{"compound": "short-circuited TiB2(0001)/AlN(0001)/TiB2(0001) capacitor with a wurtzite film and Ti-terminated electrodes", "system": "8-cation-layer film, TiB2 electrodes (AlB2 structure) strained to the film's lattice, monodomain, sharp interfaces", "method": "r²SCAN+rVV10", "remark": "not checked against measurements", "normal component of the zero-field polarization for the geometry of the film's central layers, measured from the centrosymmetric layered hexagonal structure [μC/cm2]": 140.0, "mid-film electric displacement [μC/cm2]": 144.7, "out-of-plane lattice strain in the center of the film relative to bulk under the same in-plane strain [%]": 0.4, "average out-of-plane polar cation–anion displacement in the bulk [Å]": 0.59}
{"compound": "ferroelectric o-phase (Pca21) Hf0.5Zr0.5O2 (001) layer between two grounded Ti-terminated TiN (111) contacts", "system": "8 cation planes thick, ordered alloy, at -1% biaxial strain, rock-salt TiN strained to fit the film, abrupt single-domain model, polarization counted from cubic fluorite", "method": "r²SCAN+rVV10", "remark": "not checked against measurements", "zero-field P_z of the mid-film structure (cubic fluorite reference) [μC/cm2]": 57.1, "mid-film electric displacement [μC/cm2]": 56.8, "out-of-plane lattice strain in the center of the film relative to bulk under the same in-plane strain [%]": -0.1, "average out-of-plane polar cation–anion displacement in the bulk [Å]": 0.30}
{"compound": "shorted MIM capacitor with a wurtzite Al0.67Sc0.33N(0001) dielectric and Al(111) electrodes", "system": "8 cation planes thick, ordered alloy with zigzag chains of the rarer cation, fcc Al strained to fit the film, abrupt single-domain model, with 1 N added for each outermost cation at its top interface, polarized toward the top interface", "method": "r²SCAN+rVV10", "remark": "not checked against measurements; an electrode reconstructed; a band edge is near the Fermi level in r2SCAN+rVV10, so carriers may spill into the film", "normal component of the zero-field polarization for the geometry of the film's central layers, measured from the centrosymmetric layered hexagonal structure [μC/cm2]": 102.3, "mid-film electric displacement [μC/cm2]": 100.3}
{"compound": "MFM capacitor at 0 V (ferroelectric: tetragonal P4mm PbTiO3 (001), both electrodes: Pt (001))", "system": "17 cation planes thick, ending in PbO, fcc Pt strained to fit the film, abrupt single-domain model, with Ca in place of all the outermost cations at its top interface, polarized away from the top interface", "method": "r²SCAN+rVV10", "remark": "not checked against measurements", "out-of-plane zero-field polarization of the structure at the film center [μC/cm2]": 83.4, "mid-film electric displacement [μC/cm2]": 82.4, "out-of-plane lattice strain in the center of the film relative to bulk under the same in-plane strain [%]": -1.1, "average out-of-plane polar cation–anion displacement in the bulk [Å]": 0.41}
{"compound": "MFM capacitor at 0 V (ferroelectric: tetragonal P4mm BaTiO3 (001), both electrodes: Au (001))", "system": "16 cation layers, TiO2-terminated bottom and BaO-terminated top, fcc Au strained to match the film, abrupt interfaces, single domain, polarization up after spontaneous reversal from down", "method": "r²SCAN+rVV10", "remark": "not checked against measurements; a band edge is near the Fermi level in r2SCAN+rVV10, so carriers may spill into the film", "out-of-plane zero-field polarization of the structure at the film center [μC/cm2]": 35.2}
{"compound": "shorted capacitor of polar (Pca21) Hf0.5Zr0.5O2 (001) on W(110) and under Mo(110)", "system": "8 cation planes thick, ordered alloy, bcc W and bcc Mo strained to fit the film, abrupt single-domain model, polarization counted from cubic fluorite, polarized away from the top interface", "method": "r²SCAN+rVV10", "remark": "not checked against measurements", "zero-field P_z of the mid-film structure (cubic fluorite reference) [μC/cm2]": 57.8, "out-of-plane lattice strain in the center of the film relative to bulk under the same in-plane strain [%]": -0.2, "average out-of-plane polar cation–anion displacement in the bulk [Å]": 0.29}
{"compound": "MFM capacitor at V = 0 (film: Pca21 Hf0.5Zr0.5O2 (111), both electrodes: Ru (0001))", "system": "6 cation planes thick, ordered alloy, hcp Ru strained to fit the film, abrupt single-domain model, polarization counted from cubic fluorite, with W in place of all the outermost cations and 1 O added for each outermost cation at its top interface, polarized toward the top interface", "method": "r²SCAN+rVV10", "remark": "not checked against measurements; the film became distorted at an interface", "zero-field P_z of the mid-film structure (cubic fluorite reference) [μC/cm2]": 26.1, "mid-film electric displacement [μC/cm2]": 24.8, "out-of-plane lattice strain in the center of the film relative to bulk under the same in-plane strain [%]": 0.2, "average out-of-plane polar cation–anion displacement in the bulk [Å]": 0.17}
{"compound": "short-circuited metal-insulator-metal stack of hexagonal wurtzite AlN(0001) with NiO2-terminated LaNiO3(001) on both sides", "system": "8 cation planes thick, cubic perovskite LaNiO3 strained to fit the film, single domain", "method": "r²SCAN+rVV10", "remark": "not checked against measurements; an electrode reconstructed; an interface reacted", "normal component of the zero-field polarization for the geometry of the film's central layers, measured from the centrosymmetric layered hexagonal structure [μC/cm2]": 135.4, "out-of-plane lattice strain in the center of the film relative to bulk under the same in-plane strain [%]": 0.0}